When an In atom (neighbours O at 2.06, 2.11, 2.21, 2.22, 2.26 and 2.42 Å; nearest metal Ga at 3.09 Å; 4.48 Å from the defect) at an O vacancy (charge +1; the missing O was bonded to 1 In and 2 Ga; nearest metals Ga at 1.7 Å, In at 1.8 Å, Ga at 2.8 Å, Zn at 3.3 Å and Ga at 3.4 Å) in In-Ga-Zn oxide (amorphous, 1:2:1 metal atomic ratio) is calculated with r²SCAN (remark: a learned potential made the glass; this form is never the stable one in HSE06), the s-projected atomic spin population (PAW sphere) is 0.001 electrons, the p component of the local spin magnetization in the PAW sphere is 0.000 electrons and the spin-up minus spin-down d occupation in the atom's PAW sphere is 0.000 electrons.

When Ir substituting for Al in α-aluminum(III) oxide (spin state with total moment 3 μB for defect charge +3 and 2 μB for defect charge +2) is calculated with HISS + one-dimensional multiphonon theory with HSE06 coupling (remark: the repulsion is overstated; such values missed their lab check badly, and real capture can be far faster), the hole capture cross-section σp at 300 K via direct multiphonon emission, defect charge q = +2 before capture is 6.8e-23 cm².

We ran harmonic transition-state theory on r2SCAN+rVV10//rev-vdW-DF2 on the reaction cyclo[C(CH2)CCCCHCH]* + O* → cyclo[C(CH)CCCCHCH]* + OH* on Ru(10-15) (remark: the same calculation in rev-vdW-DF2 missed its lab check on barriers) and found that its log10 of the forward rate constant in site⁻¹ s⁻¹ at 200 °C and unit coverages is -2.7, its log10 of the forward rate constant in site⁻¹ s⁻¹ at 300 °C and unit coverages is 0.1, its log10 of the forward rate constant in site⁻¹ s⁻¹ at 400 °C and unit coverages is 2.0 and its log10 of the reverse rate constant in s⁻¹ at 300 °C, per site at unit coverages is 3.6.

We ran PBEsol on HSE06 geometries on C substituting for O in monoclinic hafnium(IV) oxide (charge -1, spin 1/2, on the O site with 4 Hf at a mean 2.20 Å, about C1 symmetry, nucleus: C with 4 Hf at 2.15 to 2.27 Å, part of the defect and with the most spin) (remark: this charge is never the stable one) and found that its carbon-13 contact hyperfine coupling is 29.2 MHz, its ¹³C anisotropic hyperfine parameter b (A∥ = a + 2b) is 53.3 MHz and its Voronoi atomic spin population ρ is 0.639 electrons.